DFT results

When the reaction Si-H* + HfCp(NMe2)3 → Si-NMe2* + HfH(C5H5)(NMe2)2 (HfCp(NMe2)3 = (cyclopentadienyl)tris(dimethylamido)hafnium) on α-cristobalite SiO₂(101) surface with 4.9 Si-H groups per nm² (1.63 nm² periodic slab model) is calculated with r²SCAN+rVV10 (remark: not checked against measurements), the reaction energy before product desorption, relative to the separated reactants is -0.06 eV, the energy of the separated products relative to the separated reactants is 0.09 eV and the desorption energy E_des of the gas-phase product is 0.15 eV. When the reaction Al(iBu)3 → Al(iBu)2* + iBu* (Al(iBu)3 = triisobutylaluminium) at a full inhibitor layer of (dimethylamino)trimethylsilane (bound by SiMe3(NMe2) → SiC5H14N* + ½ H2; 1.9 per nm²), less one molecule per cell, on bare Ru(0001) slab (1.57 nm² periodic slab model) is calculated with optB88-vdW//r²SCAN+rVV10 (remark: not checked against measurements), the reaction energy before product desorption, relative to the separated reactants is -2.48 eV.